First-principles data

Formula, Case, Theory, Remark, ¹⁷O quadrupolar coupling constant C_Q [MHz], Electric-field-gradient (EFG) asymmetry η
low-density amorphous InGaZnO₄ (4.75 g/cm³), "O atom (bonded to 2 In and 1 Zn; 2.55 Å from the defect) at interstitial H (charge -1; as a hydroxyl; nearest metals Zn at 2.4 Å, In at 2.7 Å, In at 2.8 Å, Zn at 2.9 Å and In at 2.9 Å)", r²SCAN, "such values missed their lab check; a learned potential made the glass; metals trap two of the electrons, and in HSE06 such forms are almost never as stable as charge +1; includes a lasting rearrangement of the glass", 5.48, 0.55